Computed values

SiO2(0001) (α-quartz, 9.7 geminal SiOH/nm²), etch step (*O)2SiF2 + SF4(g) → (*O)SiF3 + *OSF3 (SF4 breaking the Si-O back bond), periodic slab with a lateral area of 1.44 nm² | r²SCAN+rVV10 (remark: charges from the smooth valence density) | total QTAIM charge of the gas-derived atoms with the reaction products adsorbed: -0.36 e
(0001)-oriented β-Si3N4 covered by NH2 and NH species at respective areal densities of 6.0 and 6.0 per nm², etch step (*N)2(*NH)ZrF + H2O(g) → (*N)2ZrF(OH)···*NH2 (H2O adding across the Zr-N back bond (to *NH); Zr in place of the reacting Si atom; the site also has a dative bond to *NH), periodic slab with a lateral area of 1.50 nm² | r²SCAN+rVV10 (remark: charges from the smooth valence density) | total Bader charge Q of the gas-derived atoms in the TS structure: -0.09 e | total QTAIM charge of the gas-derived atoms with the reaction products adsorbed: -0.20 e
ZrO2(001) (monoclinic, clean surface), etch step HBr(g) → Br (on 2 Zr) + H (on 1 O) (HBr splitting its H-Br bond, starting over Zr and O), periodic slab with a lateral area of 1.07 nm² | r²SCAN+rVV10 (remark: the surface is metastable, as it has a lower form; charges from the smooth valence density) | total QTAIM charge of the gas-derived atoms with the reaction products adsorbed: -0.02 e